Simulation summary

Formula	Symmetry	System	Theory	Remark	Result
KRbSn₂O₃	R3̄m	-	LDA	-	hole mass (harmonic mean over directions) 0.159 m_e; shear modulus (Hill average) 24.94 GPa; Young's modulus (Hill average) 60.10 GPa; elastic constant C11 89.61 GPa; elastic constant C12 26.34 GPa; elastic constant C13 7.35 GPa
SnGe₂N₄	P2₁/m	-	LDA	doubtful	hole mass (harmonic mean over directions) 4.746 m_e
Be2Zn6S6TeSe	Pm	-	PBE	-	hole mass (harmonic mean over directions) 0.351 m_e
InGe2NbO8	I-4m2	-	PBEsol	doubtful	hole mass (harmonic mean over directions) 2.773 m_e
GeBi2Se2Te2	R3m	-	vdW-DF-C09	-	hole mass (harmonic mean over directions) 1.044 m_e
ordered GeS₀.₂₅Te₀.₇₅	Pm	-	rVV10	-	hole mass (harmonic mean over directions) 0.170 m_e; shear modulus (Hill average) 18.60 GPa; Young's modulus (Hill average) 47.05 GPa; highest zone-centre vibration of the computed cell 226.6 cm⁻¹; Poisson's ratio (Hill average) 0.265
ordered W₀.₇₅Mo₀.₂₅S₁.₅Te₀.₅	Pm	-	PBE	-	hole mass (harmonic mean over directions) 0.883 m_e
MgInPO₅	P2₁/c	-	r²SCAN	-	hole mass (harmonic mean over directions) 4.203 m_e
lead bromide	Pnma	two-dimensional (2D) nanosheet, 2 layers	rev-vdW-DF2	doubtful	hole mass (harmonic mean over directions) 1.311 m_e
Li₃Ga₂AlS₅O	Cm	-	WC	doubtful	hole mass (harmonic mean over directions) 0.685 m_e
Sc₈InGaAl₂N₁₂	P1̄	-	LDA	-	hole mass (harmonic mean over directions) 0.677 m_e
AgSbS₃	C2/m	-	MS2	doubtful	hole mass (harmonic mean over directions) 2.764 m_e
Hf₂ZrS₃Se₃	Cm	-	LDA	-	hole mass (harmonic mean over directions) 0.335 m_e
LaYGa2O6	I-42m	-	PBE	doubtful	hole mass (harmonic mean over directions) 0.957 m_e
ordered V₂Mo₀.₅W₀.₅O₈	C2	-	LDA	-	hole mass (harmonic mean over directions) 1.859 m_e; energy of mixing from V2WO8 and V2MoO8 in the Cmm2 structure 1.077 meV/atom
Pb₄SnS₄Se	I4mm	-	PBE	-	hole mass (harmonic mean over directions) 0.233 m_e